compound; symmetry; system; method; result
orthorhombic ZnBeO2; No. 31; (001) in-plane biaxial strain of -3%; PBE; "maximum distance from Be to its first-shell neighbors 1.732 Å; out-of-plane strain normal to (001) 2.510 %"
monoclinic ordered BeZn0.5Cd0.5O2; No. 6; under uniaxial strain of -1% in the [100] direction; PBEsol; "maximum distance from Be to its first-shell neighbors 1.756 Å; avg. transverse strain ε_T 0.257 %"